When Y2PdGe in P21/m is calculated with MACE-MPA-0 (machine-learned potential), the formation energy is -0.91 eV per atom. We ran r2SCAN-L on TiIrNi2Ge2 in #99 (remark: doubtful: it includes the strain energy of another functional's geometry) and found that its formation energy is -0.33 eV per atom. When ordered Si0.5Sn0.5 in #186 is calculated with PBEsol, the formation energy is 0.15 eV per atom. When Ga4P3As in R3m is calculated with r2SCAN, the formation energy is -0.50 eV per atom. When Ir2AgRh3Ni2Al8 in Amm2 is calculated with HSE06 (remark: doubtful: it includes the strain energy of another functional's geometry), the formation energy is -0.94 eV per atom. When Pb2AgCuS2F2 in #115 is calculated with PET-MAD-S 1.6 (machine-learned potential), the formation energy is -1.18 eV per atom. When LuHfNi2Ga4 in Amm2 is calculated with WC (remark: doubtful: it includes the strain energy of another functional's geometry), the formation energy is -0.62 eV per atom. When Zn5Al2 in C2/c is calculated with r2SCAN, the formation energy is 0.07 eV per atom. We ran SevenNet-l3i5+D3(BJ) (machine-learned potential) on KAlTe2 in #140 and found that its formation energy is -0.80 eV per atom. We ran BLYP on ZrAgGe in P4/nmm and found that its formation energy is -0.33 eV per atom. We ran SCAN on TaPd in #129 and found that its formation energy is -0.39 eV per atom. We ran MACE-MPA-0 (machine-learned potential) on Na3TaS4 in I-42m and found that its formation energy is -1.14 eV per atom. When MgCd3O4 in Cmmm (Immm order) is calculated with PBEsol, the formation energy is -1.44 eV per atom. We ran r2SCAN on CaMnF6 in Fm-3m and found that its formation energy is -3.28 eV per atom. We ran HSE06 on ordered Sn0.25Ge0.75S in #47 (remark: doubtful: it includes the strain energy of another functional's geometry) and found that its formation energy is -0.14 eV per atom. When Ti3Co2Cu in #123 is calculated with BEEF-vdW, the formation energy is -0.25 eV per atom. We ran r2SCAN on Mg2Pt2Si3 in C2/m and found that its formation energy is -0.55 eV per atom. When Y3SiN in #221 is calculated with PET-OMat-S (machine-learned potential), the formation energy is -0.97 eV per atom. When Co6NiTa2Ti2 in #156 is calculated with vdW-DF-C09 (remark: doubtful: it includes the strain energy of another functional's geometry), the formation energy is -0.22 eV per atom. We ran PET-OMAD-S (machine-learned potential) on Ca3Ag4In2 in C2/m and found that its formation energy is -0.34 eV per atom. We ran HSE06 on Nb3V2Te4 in #8 (remark: doubtful: it includes the strain energy of another functional's geometry) and found that its formation energy is -0.42 eV per atom. We ran LDA on Ca2Pt4AgSb3 in #115 (remark: doubtful: it includes the strain energy of another functional's geometry) and found that its formation energy is -0.63 eV per atom. When Mo8Co in I4/mmm is calculated with PBEsol, the formation energy is 0.10 eV per atom. We ran LDA on trilithium niobate in #139 (remark: doubtful: it includes the strain energy of another functional's geometry) and found that its formation energy is -2.67 eV per atom.